## non-crystalline SiO$_{2}$ carrying 4.1 OH per nm² of surface, In atom (bonded to 3 Cl, and to O of the surface) of intact adsorbed InCl3, coverage 0.69 per nm²
r²SCAN+rVV10 results
remark: one small patch, and a learned potential made the glass; the surface is metastable, as it has a lower form
shortest In–Cl bond length: 2.30 Å
d$_{max}$(In–Cl): 2.38 Å
In(adsorbate)-O(surface) bond distance: 2.19 Å
height relative to the topmost heavy atom of the surface before adsorption: 1.1 Å